At the r2SCAN meta-GGA level, a defect pair of a substitutional fluorine impurity at the oxygen site and a substitutional titanium impurity at the hafnium site in hafnium silicate (I4_1/amd, No. 141) (defect charge -1, Cs point symmetry) shows a F-Si bond distance at the defect site of 1.642 Å and a total spin moment m_spin of 2 μ_B.
At the HSE06 at r²SCAN's lattice level, a defect pair of a substitutional fluorine impurity at the oxygen site and the nitrogen vacancy in sinoite (disilicon dinitride oxide) (q = -1, point group C1) shows a F-Si bond distance at the defect site of 1.671 Å.
According to r²SCAN+rVV10, an F atom (bonded to Si, and to Hf of the surface) of intact adsorbed SiMe3F on amorphous HfO2 surface at a coverage of 6.7 OH per nm² (coverage 0.84 × 10¹⁴ cm⁻²) (remark: one small patch, and a learned potential made the glass) has a d_F-Si of 1.65 Å, a bond length between adsorbate F and surface Hf of 2.36 Å and a z coordinate relative to the highest non-hydrogen atom of the slab without adsorbate of -1.3 Å.